DFT results

| Formula | Space group | Method | Optical dielectric constant (real part, 633 nm) | Imaginary part of the dielectric constant at a wavelength of 633 nm |
|---|---|---|---|---|
| BaPdP2 | Amm2 | r2SCAN+rVV10 | 8.4 | 7.1 |
| IrRh2Sn3Y3 | #189 | r²SCAN | 7.5 | 16 |
| YPtZn4 | Cmcm | r²SCAN | -15 | 15 |
| La2RuCu | Amm2 | r²SCAN | -4.0 | 27 |
| BaAg3In3 | Pmmn | r²SCAN | -9.0 | 14 |
| Fe2Nb3 | #123 | r²SCAN | -1.7 | 23 |
| Ag6F5S | #12 | r²SCAN | 3.8 | 2.8 |
| AuSnY | #186 | r²SCAN | 20 | 30 |
| Ba2In3Pd2 | #12 | r²SCAN | -2.9 | 16 |
| CuIrSn2 | #164 | r²SCAN | -6.3 | 20 |
| LiMo6S8 | R-3 | r²SCAN | 10 | 12 |
| CuIrNiSr | #160 | r²SCAN | 5.6 | 20 |
| Au2SbY5 | #140 | r²SCAN | -2.7 | 12 |
| Sr3Zn2Al3 | Cmcm | r²SCAN | -0.71 | 17 |
| Al2Au8Zn3 | #65 | r²SCAN | -20 | 15 |
| YRh2Al5 | Immm | r²SCAN | -4.2 | 17 |
| Al2CaGe2Li2 | #166 | r²SCAN | 24 | 15 |
| BaPd4Sn2Sr | #187 | r²SCAN | -3.1 | 7.1 |
| Ag9BaSr2 | #166 | r²SCAN | -13 | 7.7 |
| AgPt2Y3 | #65 | r²SCAN | -3.6 | 8.8 |
| ScRhSb2 | P-3m1 | r²SCAN | 6.6 | 22 |
| F6Fr2KZn | #225 | r²SCAN | 3.3 | 0.01 |
| Mg5NbRh6 | #65 | r²SCAN | 0.23 | 21 |
| Mg3N8Ta3Ti | #166 | r²SCAN | 8.1 | 0.40 |
| Hf2Rh3Sn | #164 | r²SCAN | 6.6 | 14 |
| Zr4Ru3Cu | Pmmm | r²SCAN | -2.6 | 24 |
| Sr2Pd3Sb | R-3m | r²SCAN | -2.9 | 12 |
| GePt3Si4Sr2 | #115 | r²SCAN | -7.8 | 16 |
| CmAuAl4Ge2 | #166 | r²SCAN | 13 | 19 |
| CNPt2V4 | #164 | r²SCAN | -6.1 | 40 |
| Cu2ZnZr3 | #227 | r²SCAN | -7.1 | 24 |
| GaZn2 | #62 | r²SCAN | 1.6 | 43 |